{"compound": "In3S4", "space_group": "P-1", "method": "GAM", "density of electronic states g(E) within roughly 0.4 eV on either side of the Fermi level [states/eV per atom]": 0.246}
{"compound": "Ir2Sn3(110) surface", "space_group": "C2/c, no. 15", "system": "film thickness 10.3 Å", "method": "DFT (r2SCAN)", "density of electronic states g(E) within roughly 0.2 eV on either side of the Fermi level [states/eV per atom]": 0.442}
{"compound": "Ta2VN3", "space_group": "P-6m2, no. 187", "system": "nitrogen-site fluorine (next to 6 Ta), sublattice concentration 1/12", "method": "DFT (r2SCAN)", "density of electronic states g(E) within roughly 0.4 eV on either side of the Fermi level [states/eV per atom]": 0.326}
{"compound": "TaCrMo4C4", "space_group": "P2/m, no. 10", "method": "hybrid DFT (HSE06)", "magnetization M [μB/atom]": 0.2}
{"compound": "LaIrZn(11-20) surface", "space_group": "P-6m2, no. 187", "system": "film thickness 8.6 Å", "method": "DFT-PBEsol", "electron work function [eV]": 3.5}
{"compound": "Sr3Au4Cu2", "space_group": "C2/m, no. 12", "system": "neutral oxygen interstitial, cell size N_atoms = 27", "method": "r²SCAN+rVV10", "density of electronic states g(E) within roughly 0.4 eV on either side of the Fermi level [states/eV per atom]": 0.324}
{"compound": "HfZrNbVN4", "space_group": "P1, no. 1", "method": "MACE-MPA-0 (machine-learned potential)", "atomic volume [Å³ per atom]": 11}
{"compound": "CaRuB(101) surface", "space_group": "P4/nmm, no. 129", "system": "film thickness 10.6 Å", "method": "hybrid DFT (HSE06)", "density of electronic states g(E) within roughly 0.2 eV on either side of the Fermi level [states/eV per atom]": 0.344}